Computed values

PBEsol run on orthorhombic Ag2POF5 [#44] (remark: without LO-TO splitting) finished: ω_max(Γ) = 902 cm⁻¹
PBEsol run on Sn4C3Ge [I-42m] (remark: without LO-TO splitting) finished: ω_max(Γ) = 574 cm⁻¹
HSE06 run on monoclinic Ga2In2S5Se [#5] (remark: without LO-TO splitting) finished: ω_max(Γ) = 353 cm⁻¹
PET-OMat-S (machine-learned potential) run on rhombohedral Al2Ga2P3Sb [#160] (remark: without LO-TO splitting) finished: ω_max(Γ) = 426 cm⁻¹
PBEsol run on ZrCoAs [F-43m] (remark: without LO-TO splitting) finished: ω_max(Γ) = 258 cm⁻¹
r2SCAN run on tetragonal Sn3AgCa [#107] (remark: without LO-TO splitting) finished: ω_max(Γ) = 183 cm⁻¹
LDA run on tetragonal Mg2Hg2Se3Te [#115], (100) in-plane biaxial strain of -0.8% (remark: without LO-TO splitting) finished: ω_max(Γ) = 292 cm⁻¹
PET-OMAD-S (machine-learned potential) run on rhombohedral AlBNAs [#160] (remark: without LO-TO splitting) finished: ω_max(Γ) = 851 cm⁻¹
MACE-MPA-0 (machine-learned potential) run on tetragonal AgCoBa2C [#123], pressurized to 6 GPa (remark: without LO-TO splitting) finished: ω_max(Γ) = 723 cm⁻¹
CHGNet 0.3.0+D3(BJ) (machine-learned potential) run on δ-gallium selenide, uniaxial strain ε = +1% along [11-20] (remark: without LO-TO splitting) finished: ω_max(Γ) = 218 cm⁻¹ [measured: unstrained GaSe (ε, P-6m2): highest zone-centre phonon 308 cm⁻¹ (298 K, A1' mode, Raman)]
PBEsol run on monoclinic K3Na2Br5 [#12] (remark: without LO-TO splitting) finished: ω_max(Γ) = 151 cm⁻¹
HISS+SOC run on cubic titanium trialuminide (remark: without LO-TO splitting) finished: ω_max(Γ) = 364 cm⁻¹